Computed values

1. VIr$_4$Co$_3$ (No. 139): LDA DOS within ~0.2 eV of E$_F$ 1.194 states/eV per atom, spin polarisation in the vicinity of the Fermi level -2.00 %, maximum local spin moment 1.091 μ_B
2. PtAgF4 (C2/m): LDA DOS within ~0.2 eV of E$_F$ 0.585 states/eV per atom
3. Tl2NbBr6 (C2/m): PBEsol DOS within ~0.2 eV of E$_F$ 0.952 states/eV per atom
4. Fe$_3$Co$_3$Pd$_4$ (No. 156): r2SCAN+rVV10 DOS within ~0.2 eV of E$_F$ 0.824 states/eV per atom, spin polarisation in the vicinity of the Fermi level -59.24 %, maximum local spin moment 3.133 μ_B
5. Co2Pt2Ni3 (C2/m), +0.8% uniaxial strain along [010]: HSE06 (remark: doubtful: it relaxed to a cell whose proportions differ from the given one's by over 8%) DOS within ~0.2 eV of E$_F$ 0.289 states/eV per atom, spin polarisation in the vicinity of the Fermi level -21.77 %, maximum local spin moment 2.352 μ_B, strain energy 0.260 meV atom⁻¹, σ (uniaxial, tension positive) 1.066 GPa
6. Mn$_6$ZnSn (No. 6), at a pressure of 2 GPa: r2SCAN DOS within ~0.2 eV of E$_F$ 0.601 states/eV per atom, spin polarisation in the vicinity of the Fermi level -2.52 %, maximum local spin moment 3.940 μ_B
7. V$_5$Cr$_3$ (No. 123), uniaxially strained by -1% along [110]: PBEsol DOS within ~0.2 eV of E$_F$ 1.124 states/eV per atom, strain energy 0.327 meV atom⁻¹, σ (uniaxial, tension positive) -0.724 GPa
8. MgIn3 (Pm-3m): r2SCAN DOS within ~0.2 eV of E$_F$ 0.356 states/eV per atom
9. Sn3Se4 (C2/m): r2SCAN+D3(BJ) DOS within ~0.2 eV of E$_F$ 0.383 states/eV per atom
10. CdMnAu$_2$ (No. 225): PBEsol DOS within ~0.2 eV of E$_F$ 0.450 states/eV per atom, average Fermi velocity 8.055 10⁵ m/s, spin polarisation in the vicinity of the Fermi level -35.48 %, Hill shear modulus 20.48 GPa, E$_{Hill}$ 58.29 GPa, C$_{11}$ 128.8 GPa
11. YAu4Ag2 (I4/mmm): MN12-L DOS within ~0.2 eV of E$_F$ 0.478 states/eV per atom
12. orthorhombic Nb1 Rh2 Ru2 W1 (Imm2): r2SCAN DOS within ~0.2 eV of E$_F$ 1.250 states/eV per atom
13. Sr$_2$Cu$_2$SiGe$_5$ (No. 38), in the unit cell of Sr$_2$Pd$_2$SiGe$_5$: r2SCAN DOS within ~0.2 eV of E$_F$ 0.204 states/eV per atom
14. LaNi (No. 63), (001) biaxial strain, ε = +2%: r2SCAN+rVV10 DOS within ~0.2 eV of E$_F$ 0.844 states/eV per atom, average Fermi velocity 3.979 10⁵ m/s, strain energy 2.653 meV atom⁻¹, average in-plane normal stress (+ tensile, − compressive) 0.933 GPa
15. CV$_2$ (No. 164), (11-20) in-plane biaxial strain of +2%, no out-of-plane cell relaxation: AM05 DOS within ~0.2 eV of E$_F$ 0.534 states/eV per atom, average Fermi velocity 2.039 10⁵ m/s
16. LaTeSe2O (P4/nmm), +1.5% biaxial strain in the (001) plane: MVS DOS within ~0.2 eV of E$_F$ 0.163 states/eV per atom
17. A15 triniobium aluminide, -1.5% [001] uniaxial strain, lateral dimensions fixed: HISS (remark: doubtful: the cell isn't fully relaxed) DOS within ~0.2 eV of E$_F$ 0.782 states/eV per atom, strain energy -1.148 meV atom⁻¹, σ (uniaxial, tension positive) -1.444 GPa
18. TaPd$_2$Cu (No. 123): LAK DOS within ~0.2 eV of E$_F$ 0.542 states/eV per atom, average Fermi velocity 4.825 10⁵ m/s
19. trigonal F6 K2 Ru1 (P-3m1): optB88-vdW+SOC DOS within ~0.2 eV of E$_F$ 0.762 states/eV per atom, maximum local spin moment 1.503 μ_B, maximum on-site orbital magnetic moment (absolute value) 0.252 μ_B
20. Ti$_2$CSb (No. 194): rev-vdW-DF2 DOS within ~0.2 eV of E$_F$ 0.708 states/eV per atom
21. rock salt niobium monocarbide (No. 225), (110) in-plane biaxial strain of +1.6%, no out-of-plane cell relaxation: SCAN DOS within ~0.2 eV of E$_F$ 0.366 states/eV per atom, average Fermi velocity 8.119 10⁵ m/s
22. Mn$_2$IrCo$_2$PdGa$_2$ (No. 115), at a pressure of 2 GPa: LDA DOS within ~0.2 eV of E$_F$ 0.462 states/eV per atom, spin polarisation in the vicinity of the Fermi level 39.78 %, maximum local spin moment 3.119 μ_B
23. TiN$_2$ (titanium dinitride) (No. 58), in the unit cell of RuN$_2$: PBEsol DOS within ~0.2 eV of E$_F$ 0.160 states/eV per atom
24. BaLa$_2$Ir (No. 166), (0001) biaxial strain, ε = +1%: TM DOS within ~0.2 eV of E$_F$ 0.944 states/eV per atom, strain energy 1.353 meV atom⁻¹, average in-plane normal stress (+ tensile, − compressive) 0.588 GPa